Task: estimate the r²SCAN result for GeO4Zr [P-4m2] (remark: doubtful: it includes the strain energy of another functional's geometry).
Answer: ΔE_f -2.49 eV/atom

Q: What does GGA-PBE give for HfO6Pb2Ru [I4/m] (remark: doubtful: it includes the strain energy of another functional's geometry)?
A: The ΔE_f is -1.79 eV/atom.

Q: What does r²SCAN give for HfTaNb2N4 [P3m1] (remark: doubtful: it includes the strain energy of another functional's geometry)?
A: The ΔE_f is -1.41 eV/atom.

Task: estimate the PBE+U result for MnO4RbSb [Pnma].
Answer: ΔE_f -1.90 eV/atom

Q: What does MACE-MPA-0 (machine-learned potential) give for YInO3 [R32]?
A: The ΔE_f is -2.67 eV/atom.

Task: estimate the SevenNet-0 (machine-learned potential) result for CdTiSb2 [R3m] (remark: doubtful: it relaxed to a cell whose proportions differ from the given one's by over 8%).
Answer: ΔE_f 0.06 eV/atom

Task: estimate the rSCAN result for NbO2SSr [P4/mmm] (remark: doubtful: it includes the strain energy of another functional's geometry).
Answer: ΔE_f -2.52 eV/atom

Experimentally, F2Pb (Pnma) has a formation enthalpy of -676.97 kJ/mol, or -2.3388 eV/atom (alpha, 298.15 K).
Task: estimate the GGA-PBEsol result for α-F2Pb [Pnma].
Answer: ΔE_f -2.31 eV/atom

Experimentally, O4SiZr (zircon, I41/amd) has a formation enthalpy of -2033.4 kJ/mol (298 K).
Q: What does GGA-PBEsol give for O4SiZr [P-3m1]?
A: The ΔE_f is -2.86 eV/atom.

Q: What does SevenNet-0 (machine-learned potential) give for Sr2Ca2As2O [Imm2]?
A: The ΔE_f is -1.66 eV/atom.

Q: What does SevenNet-l3i5 (machine-learned potential) give for AsGaInSb [I212121]?
A: The ΔE_f is -0.20 eV/atom.

Q: What does GGA-PBE give for Ba3O9SnTi2 [Cmmm]?
A: The ΔE_f is -2.78 eV/atom.